Computed values

r2SCAN on HSE06 geometries run on hexagonal lanthanum oxide (P-3m1), silicon-nitrogen pair (Si_La–N_O), charge +3, spin 1/2, on the O site with 4 La at a mean 2.39 Å, about C1 symmetry, nucleus: O with 1 N at 1.36 Å and 4 La at 2.71 to 3.03 Å, 1.36 Å from the atom with the most spin finished: quadrupole coupling eQVzz/h of ¹⁷O = -11.5 MHz, net spin on the atom (in its Voronoi cell) = 0.275 electrons
r2SCAN on HSE06 geometries run on rutile germanium dioxide (P4_2/mnm), germanium-site platinum (Pt_Ge), charge +1, spin 1/2, about D2h symmetry, nucleus: O with 2 Ge at 1.88 to 1.93 Å and 1 Pt at 1.95 Å, 1.95 Å from the atom with the most spin, mean of 4 alike finished: quadrupole coupling eQVzz/h of ¹⁷O = 8.33 MHz, net spin on the atom (in its Voronoi cell) = 0.061 electrons
r2SCAN on HSE06 geometries run on monoclinic zirconia, titanium-fluorine pair (Ti_Zr–F_O), charge 0, spin 1/2, on the O site with 3 Zr at a mean 2.09 Å, about C1 symmetry, nucleus: O with 1 Ti at 2.03 Å and 2 Zr at 2.05 to 2.11 Å, 2.03 Å from the atom with the most spin finished: quadrupole coupling eQVzz/h of ¹⁷O = -1.15 MHz, net spin on the atom (in its Voronoi cell) = 0.014 electrons
r2SCAN on HSE06 geometries run on monoclinic hafnium oxide (P2_1/c), niobium-lutetium pair (Nb_Hf–Lu_Hf), charge +1, spin 1/2, about C1 symmetry, nucleus: O with 3 Hf at 2.06 to 2.16 Å, 2.65 Å from the atom with the most spin (remark: the sign means little, as η is near 1) finished: quadrupole coupling eQVzz/h of ¹⁷O = 1.16 MHz